According to r²SCAN+rVV10, wurtzite GaN with substitutional Ca on 6.25% of cations, charge-compensated by N vacancies on 2.08% of the N sublattice (stress-free, Ga45Ca3N47 SQS supercell, one configuration) (remark: this method missed its lab check) has a high-frequency dielectric constant perpendicular to the c axis of 5.68 and an out-of-plane optical dielectric constant (parallel to c) of 5.81.
At the hybrid DFT (HSE06) level, Zr-substituted wurtzite AlN (cation-site fraction 6.25%) with compensating cation vacancies (cation-site fraction 2.08%) (stress-free, Al44Zr3N48 SQS supercell, one configuration) (remark: the same calculation in r2SCAN+rVV10 missed its lab check) shows a high-frequency dielectric constant perpendicular to the c axis of 4.35 and an out-of-plane optical dielectric constant (parallel to c) of 4.55.
At the r²SCAN+rVV10 level, yttrium-doped wurtzite AlN (8.33% of cation sites) ((0001) thin film under 0% biaxial strain, one quasirandom Al44Y4N48 supercell) (remark: this method missed its lab check) shows a high-frequency dielectric constant perpendicular to the c axis of 4.46 and an out-of-plane optical dielectric constant (parallel to c) of 4.63.
At the r²SCAN+rVV10 level, lutetium-doped wurtzite AlN (8.33% of cation sites) (stress-free, Al44Lu4N48 SQS supercell, one configuration) (remark: this method missed its lab check) shows a high-frequency dielectric constant perpendicular to the c axis of 4.42 and an out-of-plane optical dielectric constant (parallel to c) of 4.61.